At the SCAN+rVV10 level, GaPd2LaMg in I-4m2, no. 119 shows a density of states N(E) averaged over approximately E_F ± 0.4 eV of 0.543 states/eV per atom.
At the rev-vdW-DF2 level, a neutral lanthanum-site vacancy (VLa) in Pt3RuLa2As4 in P-4m2, no. 115 (vs. pure elements, 30 atoms/cell) (remark: doubtful: it includes the strain energy of another functional's geometry) shows a ΔE_f of 4.5 eV.